Compound  System  Method  Remark  Result
SiBrCl3 adsorbed on Si-terminated TaSi2(10-12)  -  RPBE//rev-vdW-DF2  the same calculation in rev-vdW-DF2 missed its lab check  adsorption energy (negative if bound) 0.24 eV; formation energy (against HCl(g), SiH4(g), HBr(g) and H2(g)) -2.48 eV
ReF₆/Cu(111), clean surface  coverage 1.14 per nm², intact  vdW-DF2  the same calculation in r2SCAN+rVV10 missed its lab check  adsorption energy (negative if bound) -1.52 eV
atomic Cl adsorbed on bare Si0.5Ge0.5(100), with buckled dimers (p(2×2))  coverage 0.82 per nm²  r²SCAN+rVV10  this method missed its lab check; one random arrangement of the alloy  adsorption energy (negative if bound) -3.89 eV; adsorption energy (against half a free Cl2 molecule) -2.59 eV
atomic O adsorbed on the clean TiC(100) surface  coverage 0.82 per nm²  r²SCAN+rVV10 in VASP  this method missed its lab check  adsorption energy (negative if bound) -5.33 eV; adsorption energy (against half a free O2 molecule) -2.52 eV
chd adsorbed on Ru(10-15)  chd: 1,3-cyclohexadiene  r²SCAN+rVV10//rev-vdW-DF2  the same calculation in rev-vdW-DF2 missed its lab check  adsorption energy (negative if bound) -3.44 eV; formation energy (against CH4(g) and H2(g)) 3.96 eV
Al(CH3)2Cl on mono-Br-terminated Si(100)-2×1 (one Br per dimer atom)  coverage 0.85 per nm², intact  ωB97M-V//r²SCAN+rVV10  not checked against measurements; counts from the monomer, though the vapour can be largely dimers; at best metastable, as a reacted form is lower in r2SCAN+rVV10  adsorption energy (negative if bound) -0.49 eV
GaMe3 adsorbed on bare α-quartz SiO2(0001), closed by siloxane bridges  coverage 0.70 per nm², intact  ωB97M-V//r²SCAN+rVV10  not checked against measurements  adsorption energy (negative if bound) -0.53 eV
dicobalt hexacarbonyl tert-butylacetylene adsorbed on TiN(111), with a full layer of O in the places of the next N, and H on one O in three  coverage 0.62 per nm², intact  rev-vdW-DF2  not checked against measurements; an idealized termination  adsorption energy (negative if bound) -0.98 eV
O2 adsorbed on bare C54-TiSi2(001)  coverage 0.64 per nm², intact  rev-vdW-DF2  not checked against measurements; the thin slab distorts; the surface is metastable, as it has a lower form; at best metastable, as a reacted form is lower in r2SCAN+rVV10  adsorption energy (negative if bound) -3.61 eV
Mo(CO)6 adsorbed on fluorinated monoclinic ZrO2(-111), with 18.0 F per nm²  coverage 0.75 per nm², intact  RPBE-D3//r²SCAN+rVV10  not checked against measurements; the surface is metastable, as it has a lower form; a bond of the surface opens  adsorption energy (negative if bound) -0.35 eV
MeOH adsorbed on fluorinated monoclinic HfO2(-111), with 18.3 F per nm²  coverage 0.76 per nm², intact  RPA@PBEsol//r²SCAN+rVV10  not checked against measurements; the surface is metastable, as it has a lower form; a bond of the surface opens  adsorption energy (negative if bound) -1.26 eV
EtSH adsorbed on bare amorphous InGaZnO4  coverage 0.86 per nm², intact  HSE06-D3//r²SCAN+rVV10  not checked against measurements; one small patch, and a learned potential made the glass; at best metastable, as a reacted form is lower in r2SCAN+rVV10  adsorption energy (negative if bound) -1.16 eV
NH3 adsorbed on bare hexagonal La2O3(0001)  coverage 0.83 per nm², intact  r²SCAN+rVV10  -  adsorption energy (negative if bound) -0.68 eV
Ru(EtCp)2 adsorbed on AlN(0001), with NH2 on three in four of the top Al atoms and NH3 on the rest  coverage 1.00 per nm², intact  HSE06-D3//r²SCAN+rVV10  not checked against measurements; the slab has an unscreened polarization field  adsorption energy (negative if bound) -0.78 eV
SiMe2(NMe2)2 adsorbed on bare W(110)  coverage 0.88 per nm², intact  rev-vdW-DF2  the same calculation in r2SCAN+rVV10 missed its lab check; at best metastable, as a reacted form is lower in r2SCAN+rVV10  adsorption energy (negative if bound) -1.63 eV
NH₂ adsorbed on a bare GaN(101̄0) slab  coverage 1.01 per nm², intact  RPBE-D3//r²SCAN+rVV10  not checked against measurements  adsorption energy (negative if bound) -1.98 eV
AlH2I adsorbed on Mo(110)  -  optB88-vdW//rev-vdW-DF2  the same calculation in rev-vdW-DF2 missed its lab check; a bond is so stretched that an adsorbate may be little more than its pieces  adsorption energy (negative if bound) -3.62 eV; formation energy (against Al(s), HI(g) and H2(g)) -3.87 eV
surface-bound SiClF₃ on silicon-terminated CoSi₂(111)  -  r²SCAN+rVV10//rev-vdW-DF2  the same calculation in rev-vdW-DF2 missed its lab check  adsorption energy (negative if bound) -0.29 eV; formation energy (against HF(g), SiH4(g), HCl(g) and H2(g)) -5.27 eV
AlCl3 adsorbed on bare β-Ga2O3(010)  coverage 0.73 per nm², intact  rev-vdW-DF2//r²SCAN+rVV10  not checked against measurements; counts from the monomer, though the vapour can be largely dimers; the surface is metastable, as it has a lower form; at best metastable, as a reacted form is lower in r2SCAN+rVV10  adsorption energy (negative if bound) -3.20 eV
Rh(acac)(cod) adsorbed on Rh(211)  acac: acetylacetonate, cod: 1,5-cyclooctadiene  optB88-vdW//rev-vdW-DF2  the same calculation in rev-vdW-DF2 missed its lab check  adsorption energy (negative if bound) -3.02 eV; formation energy (against Rh(s), CH4(g), H2O(g) and H2(g)) 10.32 eV
SiHCl₃ on Si-terminated tetragonal MoSi₂(112) with 16.9 preadsorbed F atoms per nm²  1.24 nm² cell  r²SCAN+rVV10//rev-vdW-DF2  the same calculation in rev-vdW-DF2 missed its lab check on clean surfaces; the surface itself rearranges; may include a further rebuilding of the surface  adsorption energy (negative if bound) -0.42 eV; change in adsorption energy from the clean surface (positive if weaker) -0.01 eV
octafluorocyclobutane adsorbed on bare Ti(0001)  coverage 0.84 per nm², intact  r²SCAN+rVV10  this method missed its lab check; the slab's magnetism is unchecked; the slab's magnetism is probably much exaggerated; at best metastable, as a reacted form is lower in r2SCAN+rVV10  adsorption energy (negative if bound) -0.31 eV
CuCl adsorbed on the CH₃-precovered Al-terminated θ-CuAl₂(001) surface (6.8 CH₃/nm²)  1.46 nm² cell  rev-vdW-DF2  this method missed its lab check on clean surfaces; the surface itself rearranges; the layer rearranges into a higher form than its reference, and a lower one may exist; an adsorbed state may be short-lived  adsorption energy (negative if bound) -2.88 eV; change in adsorption energy from the clean surface (positive if weaker) 0.44 eV
BCl3 adsorbed on bare Cu2O(111)  coverage 0.81 per nm², intact  rev-vdW-DF2//r²SCAN+rVV10  not checked against measurements; the surface is metastable, as it has a lower form  adsorption energy (negative if bound) -2.37 eV
MgCp2 adsorbed on bare bixbyite In2O3(111)  coverage 0.56 per nm², intact  rev-vdW-DF2//r²SCAN+rVV10  not checked against measurements; partly dissociated, with a bond stretched by over 18%  adsorption energy (negative if bound) -1.69 eV
PH3 adsorbed on a free monolayer of WSe2  coverage 0.66 per nm², intact  ωB97M-V//r²SCAN+rVV10  not checked against measurements  adsorption energy (negative if bound) -0.22 eV
PtF₄/PtSi(011), Si-terminated, axes b < a < c  -  r²SCAN+rVV10//rev-vdW-DF2  the same calculation in rev-vdW-DF2 missed its lab check  adsorption energy (negative if bound) -6.19 eV; formation energy (against Pt(s), HF(g) and H2(g)) -0.27 eV
surface-bound N(CH₃)₃ on aluminum-terminated RuAl(100)  -  r²SCAN+rVV10//rev-vdW-DF2  the same calculation in rev-vdW-DF2 missed its lab check  adsorption energy (negative if bound) -1.07 eV; formation energy (against CH4(g), NH3(g) and H2(g)) 1.89 eV
Al(acac)(CH₃)₂* on Al/Co-terminated CoAl(110)  acac: acetylacetonate  optB88-vdW//rev-vdW-DF2  the same calculation in rev-vdW-DF2 missed its lab check  adsorption energy (negative if bound) -1.81 eV; formation energy (against Al(s), CH4(g), H2O(g) and H2(g)) 2.50 eV
BF₃* on rutile TiO₂(110) fluorinated with 5.2 on-top and 5.2 bridging F per nm²  coverage 0.87 per nm², intact  r²SCAN+rVV10  not checked against measurements; depends on the slab's thickness; the surface is metastable, as it has a lower form  adsorption energy (negative if bound) -0.34 eV
ring species cyclo[C(CH₂CH₃)CH₂CH₂CH₂CH] adsorbed on Si-terminated IrSi(011), axes ordered b < a < c  -  r²SCAN+rVV10//rev-vdW-DF2  the same calculation in rev-vdW-DF2 missed its lab check  adsorption energy (negative if bound) -1.46 eV; formation energy (against CH4(g) and H2(g)) 5.20 eV
SiMe2(NMe2)2 adsorbed on amorphous Al2O3 with 7.2 OH per nm²  coverage 0.90 per nm², intact  r²SCAN+rVV10  not checked against measurements; one small patch, and a learned potential made the glass; the surface is metastable, as it has a lower form  adsorption energy (negative if bound) -1.41 eV